Simulation summary

| Formula | System | Theory | Remark | Result |
|---|---|---|---|---|
| Mg on Al's site in a stack of amorphous Al2O3 between Mo(110) electrodes | 2.9 Å from the electrode's outer plane at interface 1, at a site bonded to 4 O, 8.9×10¹³ per cm² | PBEsol | one site in one model; includes another atom's leaving its site | Bader electron transfer from the defect to the electrode -0.33; magnesium Bader charge 1.73 e |
| an O vacancy in a stack of orthorhombic Hf0.5Zr0.5O2 between TiN(111) electrodes | 1.1 Å from the electrode's outer plane at interface 1, at a site bonded to 3 Ti + 1 Zr, 6.3×10¹³ per cm² | HSE06 | one site in one model; run without spin | Bader electron transfer from the defect to the electrode 0.83 |
| substitutional H at the O site in an amorphous HfO₂ stack between W(110) electrodes with 6.2 extra O/nm² | 1.3 Å from the outermost atomic plane of the electrode at interface 1, coordinated by 1 Hf and 2 W, 8.8×10¹³ cm⁻² | HSE06 | one site in one model | Bader electron transfer from the defect to the electrode 0.57; hydrogen Bader charge -0.54 e |
| N substituting for O in amorphous ZrO₂ sandwiched between Pt(111) electrodes | 1.0 Å from the outermost atomic plane of the electrode at interface 1, coordinated by 1 Pt and 3 Zr, 9.9×10¹³ cm⁻² | HSE06 | one site in one model; the defect moves or rebonds away from this site; run without spin | Bader electron transfer from the defect to the electrode 0.09; nitrogen Bader charge -0.89 e |
| V_O in a stack of (001) m-HfO₂ between (001) TaN electrodes | interface #2, 6.2 Å from the electrode's outermost atomic layer, in the monoclinic phase of HfO₂, CN = 3 (Hf), 7.5×10¹³/cm² | r2SCAN | one site in one model; unstable Bader basins | Bader electron transfer from the defect to the electrode 0.00 |
| H replacing O in the TiN(001) / a-SiO₂ / TiN(001) stack with 1.7 O atoms per nm² in excess | 2.0 Å from the outermost atomic plane of the electrode at interface 1, coordinated by 2 Si and 1 Ti, 8.6×10¹³ cm⁻² | HSE06 | one site in one model | Bader electron transfer from the defect to the electrode -0.45; hydrogen Bader charge -0.71 e |
| Si on Al's site in a stack of amorphous Al₂O₃ between W(110) electrodes with 6.2 more O per nm² | distance to the outermost electrode plane 3.1 Å, interface 1, in am-Al₂O₃, coordination 4 O, sheet density 8.8×10¹³ cm⁻² | r2SCAN | one site in one model; unstable Bader basins | Bader electron transfer from the defect to the electrode 0.48; silicon Bader charge 3.33 e |
| interstitial O in a stack of amorphous SiO2 between Mo(110) electrodes with 1.8 more O per nm² | 1.2 Å from the electrode's outer plane at interface 1, 8.9×10¹³ per cm² | r2SCAN | one site in one model | Bader electron transfer from the defect to the electrode -1.04; distance from the O atom to its nearest bonded neighbour, Mo 2.01 Å; oxygen Bader charge -1.10 e |
| interstitial oxygen in an a-Al₂O₃ stack contacted on both sides by TiN(001) electrodes | at interface 2, 2.0 Å away from the last atomic plane of the electrode, 8.6×10¹³ cm⁻² | LAK | one site in one model | Bader electron transfer from the defect to the electrode -1.26; oxygen Bader charge -1.52 e |
| interstitial H in a stack of amorphous HfO2 and amorphous SiO2 between TiN(001) electrodes with 1.7 more O per nm² | 1.0 Å from the electrode's outer plane at interface 1 (with the amorphous HfO2), 8.6×10¹³ per cm² | LAK | one site in one model | Bader electron transfer from the defect to the electrode 0.36; hydrogen Bader charge 0.41 e |
| F replacing O in the TiN(001) / a-HfO₂ / TiN(001) stack with 5.2 O atoms per nm² in excess | distance to the outermost electrode plane 5.2 Å, interface 1, in am-HfO₂, coordination 3 Hf, sheet density 8.6×10¹³ cm⁻² | r2SCAN | one site in one model | Bader electron transfer from the defect to the electrode 0.45; fluorine Bader charge -0.81 e; distance from the F atom to its nearest bonded neighbour, Hf 2.15 Å |
| La_Hf substitutional defect in the TaC(001)/m-HfO₂(001)/TaC(001) heterostructure | 2.6 Å from the outermost atomic plane of the electrode at interface 1, coordinated by 1 C and 5 O, 7.5×10¹³ cm⁻² | LAK | one site in one model; includes another atom's leaving its site | Bader electron transfer from the defect to the electrode -0.32; lanthanum Bader charge 1.96 e |
| H_O substitutional defect in the TiN(001)/m-ZrO₂(010)/TiN(001) heterostructure | 1.8 Å from the outermost atomic plane of the electrode at interface 1, coordinated by 1 Ti and 2 Zr, 9.2×10¹³ cm⁻² | LAK | one site in one model | Bader electron transfer from the defect to the electrode 0.27; hydrogen Bader charge -0.69 e |
| oxygen vacancy defect in an amorphous Ta₂O₅ capacitor with top and bottom TiN(001) electrodes and 5.2 more oxygen atoms per nm² | 1.9 Å from the outermost atomic plane of the electrode at interface 2, coordinated by 1 Ta and 1 Ti, 8.6×10¹³ cm⁻² | PBEsol | one site in one model; only metastable here | Bader electron transfer from the defect to the electrode 0.73 |
| V_O in a Ti₃AlC(001)-electrode stack of amorphous HfO₂ | 1.8 Å from the outermost atomic plane of the electrode at interface 1, coordinated by 1 Al and 2 Hf, 7.2×10¹³ cm⁻² | PBEsol | one site in one model | Bader electron transfer from the defect to the electrode 0.95 |